Simulation summary

- tetragonal Mn2VF6 (manganese vanadium fluoride) (#136): r2SCAN+U largest altermagnetic splitting 0.04 eV, mean altermagnetic splitting 0.009 eV, lead of the best altermagnetic order over the best other 3.6 meV per magnetic atom
- monoclinic FeO2H2F (#5): r²SCAN largest altermagnetic splitting 0.52 eV, mean altermagnetic splitting 0.067 eV, lead of the best altermagnetic order over the best other 59.1 meV per magnetic atom
- monoclinic Sr2CoUO6 (strontium cobalt uranium oxide) (#14): r2SCAN+U largest altermagnetic splitting 0.10 eV, mean altermagnetic splitting 0.020 eV, lead of the best altermagnetic order over the best other 0.0 meV per magnetic atom
- monoclinic CoFeO5P (#15): r2SCAN+rVV10 largest altermagnetic splitting 0.42 eV, mean altermagnetic splitting 0.084 eV
- tetragonal FeClF2 (#141): r2SCAN+U largest altermagnetic splitting 0.19 eV, mean altermagnetic splitting 0.023 eV, lead of the best altermagnetic order over the best other 17.0 meV per magnetic atom
- Ca2Fe2O5 (Pmc21): r²SCAN largest altermagnetic splitting 0.13 eV, mean altermagnetic splitting 0.036 eV, lead of the best altermagnetic order over the best other 35.4 meV per magnetic atom
- monoclinic Fe2SiO4F (#15): r2SCAN+U largest altermagnetic splitting 0.72 eV, mean altermagnetic splitting 0.260 eV, lead of the best altermagnetic order over the best other 8.4 meV per magnetic atom
- monoclinic CuPd2F6 (copper palladium fluoride) (#14): r²SCAN largest altermagnetic splitting 0.20 eV, mean altermagnetic splitting 0.047 eV, lead of the best altermagnetic order over the best other 14.4 meV per magnetic atom
- tetragonal cobalt orthosilicate (Co2SiO4) (#122): r2SCAN+U largest altermagnetic splitting 0.16 eV, mean altermagnetic splitting 0.031 eV, lead of the best altermagnetic order over the best other 4.9 meV per magnetic atom
- KCuMn2F6 (R32): r²SCAN largest altermagnetic splitting 0.02 eV, lead of the best altermagnetic order over the best other 11.2 meV per magnetic atom
- tetragonal tungsten oxytrichloride (WOCl3) (#113): r2SCAN+U+rVV10 largest altermagnetic splitting 0.03 eV, mean altermagnetic splitting 0.006 eV, lead of the best altermagnetic order over the best other 0.4 meV per magnetic atom
- tetragonal NbTcO4 (niobium technetium oxide) (#109): r²SCAN largest altermagnetic splitting 0.44 eV, mean altermagnetic splitting 0.090 eV
- orthorhombic K4ScCr2F12 (potassium scandium chromium fluoride) (#43): r2SCAN+U largest altermagnetic splitting 0.26 eV, mean altermagnetic splitting 0.101 eV
- NiO (P63/mmc): r2SCAN+U largest altermagnetic splitting 0.15 eV, lead of the best altermagnetic order over the best other 24.8 meV per magnetic atom
- orthorhombic potassium manganese chloride (KMnCl3) (#62): r2SCAN+U+rVV10 largest altermagnetic splitting 0.04 eV, mean altermagnetic splitting 0.006 eV, lead of the best altermagnetic order over the best other 5.0 meV per magnetic atom
- tetragonal Mn2CsAsPo (#107): r2SCAN+rVV10 largest altermagnetic splitting 0.73 eV, mean altermagnetic splitting 0.271 eV, lead of the best altermagnetic order over the best other 1.6 meV per magnetic atom
- tetragonal Mn2OICl (#107): r²SCAN largest altermagnetic splitting 1.40 eV, mean altermagnetic splitting 0.543 eV, lead of the best altermagnetic order over the best other 0.0 meV per magnetic atom
- tetragonal NaMoF4 (sodium molybdenum fluoride) (#109): r²SCAN largest altermagnetic splitting 0.07 eV, mean altermagnetic splitting 0.017 eV, lead of the best altermagnetic order over the best other 7.1 meV per magnetic atom
- orthorhombic Cs4Fe3F10 (cesium iron fluoride) (#64): r2SCAN+U largest altermagnetic splitting 0.00 eV, mean altermagnetic splitting 0.000 eV, lead of the best altermagnetic order over the best other 0.0 meV per magnetic atom
- tetragonal Mn2OSe (#115): r²SCAN largest altermagnetic splitting 0.80 eV, mean altermagnetic splitting 0.260 eV, lead of the best altermagnetic order over the best other 19.5 meV per magnetic atom
- orthorhombic CrSiO3 (#62): r2SCAN+U largest altermagnetic splitting 0.05 eV, mean altermagnetic splitting 0.007 eV, lead of the best altermagnetic order over the best other 2.0 meV per magnetic atom
- LiNbO3-type manganese titanate: r2SCAN+U largest altermagnetic splitting 0.08 eV, lead of the best altermagnetic order over the best other 1.1 meV per magnetic atom
- rhombohedral FeVO3 (iron vanadium oxide) (#161): r2SCAN+U largest altermagnetic splitting 0.15 eV, mean altermagnetic splitting 0.040 eV, lead of the best altermagnetic order over the best other 21.6 meV per magnetic atom
- MnClF (Pmn21): r2SCAN+U+rVV10 largest altermagnetic splitting 0.27 eV, mean altermagnetic splitting 0.054 eV, lead of the best altermagnetic order over the best other 3.6 meV per magnetic atom
- tetragonal Fe4SiO9PF (#119): r2SCAN+U largest altermagnetic splitting 0.44 eV, mean altermagnetic splitting 0.167 eV, lead of the best altermagnetic order over the best other 7.7 meV per magnetic atom
- tetragonal FeRuO4 (iron ruthenium oxide) (#109): r2SCAN+U largest altermagnetic splitting 0.62 eV, mean altermagnetic splitting 0.134 eV
- Y2MnFeO6 (P21/c): r2SCAN+U largest altermagnetic splitting 0.33 eV, lead of the best altermagnetic order over the best other 1.1 meV per magnetic atom
- monoclinic CsAgFeF6 (cesium silver iron fluoride) (#15): r2SCAN+U largest altermagnetic splitting 0.18 eV, mean altermagnetic splitting 0.050 eV, lead of the best altermagnetic order over the best other 43.9 meV per magnetic atom
- rhombohedral nickel carbonate (NiCO3) (#167): r2SCAN+rVV10 largest altermagnetic splitting 0.38 eV, mean altermagnetic splitting 0.053 eV, lead of the best altermagnetic order over the best other 3.7 meV per magnetic atom
- monoclinic FeTh2S5 (iron thorium sulfide) (#15): r²SCAN largest altermagnetic splitting 0.34 eV, mean altermagnetic splitting 0.063 eV, lead of the best altermagnetic order over the best other 4.1 meV per magnetic atom
- monoclinic La2AgRuO6 (lanthanum silver ruthenium oxide) (#14): r²SCAN largest altermagnetic splitting 0.28 eV, mean altermagnetic splitting 0.037 eV, lead of the best altermagnetic order over the best other -0.2 meV per magnetic atom
- spinel cobalt manganite: r2SCAN+U largest altermagnetic splitting 0.15 eV, mean altermagnetic splitting 0.031 eV, lead of the best altermagnetic order over the best other 0.3 meV per magnetic atom